DFT results

crystal  case  theory  remark  ¹⁷⁷Hf Fermi contact hyperfine interaction [MHz]  ¹⁷⁷Hf anisotropic hyperfine parameter b (A∥ = a + 2b) [MHz]
ferroelectric orthorhombic hafnium dioxide  scandium-on-hafnium substitution neighboring a titanium-on-hafnium substitution, charge 0, spin 1/2, about C1 symmetry, nucleus: Hf with 7 O at 2.03 to 2.26 Å, 4.65 Å from the atom with the most spin  PBEsol on HSE06 geometries  hardly checked against measurements for such a metal; a lower, rearranged state exists; the electron may be partly the host's own; the isotropic part lacks core polarization  1.79  1.19